Simulation summary

With MACE-MPA-0+D3(BJ) (machine-learned potential), we obtain for Be2TeS in P2/m a polycrystalline shear modulus in the Voigt-Reuss-Hill approximation of 24.15 GPa, a Young's modulus E in the Hill approximation of 58.80 GPa, a highest phonon frequency at q = 0 for the cell used in the calculation of 579.9 cm^-1, a ΔE$_{mix}$ vs. R$\bar{3}$m BeTe and R$\bar{3}$m BeS of 34.25 meV/atom and a Voigt-Reuss-Hill Poisson ratio ν$_{VRH}$ of 0.217. Calculations on hexagonal Cu6 In1 Li1 in P$\bar{6}$m2 with HSE yield a calculated band gap of 0.00 eV.